Simulation summary

compound & space group & functional & remark & E$_{form}$ [eV per atom] \\
\hline
rhombohedral Al$_{3}$In$_{4}$Sb$_{4}$As$_{3}$ & No. 160 & HSE06 & doubtful: it includes the strain energy of another functional's geometry & -0.3 \\